DFT results

## low-density a-InGaZnO₄ (ρ = 5.53 g/cm³), Ga atom (neighbours O at 1.81, 1.82 and 1.83 Å; H at 1.73 Å; nearest metal Zn at 3.15 Å; 1.73 Å from the defect) at an O vacancy holding two H (charge +1; as two H on metals; the missing O was bonded to 1 Ga and 2 Zn; nearest metals Zn at 1.8 Å, Ga at 2.2 Å, Zn at 2.5 Å, Zn at 3.3 Å and Ga at 3.7 Å)
HSE06 on r²SCAN geometries results
remark: a learned potential made the glass; the structure isn't a minimum in HSE06; this form is never the stable one in HSE06
spin-up minus spin-down s-electron count in the atomic PAW sphere: -0.002 electrons
p spin population ρp inside the atom's PAW sphere: 0.014 electrons
net spin of d character in the atom's projector augmented-wave sphere: 0.012 electrons